second transition state in the aqueous cleavage of the Si-H bond of Si(OSiH3)2(SiH3)-H (a cluster model of silicon's native oxide) by F⁻ with NH4⁺, 3 further explicit waters, etchant at 1 mol/L, its parts already together, associative path; at this point: Si-N forms, Si-H breaks and H transfer by B3LYP-D4/C-PCM → r(Si–H_leaving) 2.037 angstrom, magnitude of the unstable-mode frequency 1044 cm-1
cubic Y$_{2}$O$_{3}$, Hf–O defect pair (Hf$_{Y}$–O$_{i}$), lowest formation energy configuration for each q by HSE06 (remark: not checked against measurements) → CTL (+1/-1) referenced to the valence band edge, cell volume changed hydrostatically by -1.5% 1.849 eV, CTL (+1/-1) referenced to the valence band edge, cell volume changed hydrostatically by +1.5% 1.845 eV, E$_{v}$-referenced +1/-1 charge-state transition energy at -2% biaxial strain in the (001) plane, most favourable orientation 1.864 eV, E$_{v}$-referenced +1/-1 charge-state transition energy at +2% biaxial strain in the (001) plane, most favourable orientation 1.834 eV, thermodynamic transition level (+1/-1) relative to the valence band maximum, uniaxial stress along [110] giving -1% strain, energetically preferred orientation 1.851 eV, thermodynamic transition level (+1/-1) relative to the valence band maximum, uniaxial stress along [110] giving +1% strain, energetically preferred orientation 1.856 eV
interstitial O near the a-Al$_{2}$O$_{3}$/a-SiO$_{2}$ interface, depth of 0.9 Å in amorphous Al$_{2}$O$_{3}$ from interface 2, 4 Al neighbor(s) in charge state +2, 4 Al neighbor(s) in charge state -2 by r2SCAN (remark: one site in one model; the glass itself may hold the carrier; the defect moves or rebonds away from this site; the same calculation in HSE06 missed its lab check) → 0/-2 CTL referenced to the VBM of amorphous Al$_{2}$O$_{3}$ 0.53 eV
amorphous In-Ga-Zn oxide (In:Ga:Zn = 3:1:1), O atom (bonded to 3 In; 3.35 Å from the defect) at interstitial H (charge +1; as a hydroxyl; nearest metals In at 2.5 Å, Ga at 2.6 Å, Zn at 2.6 Å, In at 2.6 Å and In at 2.7 Å) by HSE06 on r2SCAN geometries (remark: such values missed their lab check; a learned potential made the glass) → oxygen-17 quadrupolar coupling C_Q 4.67 MHz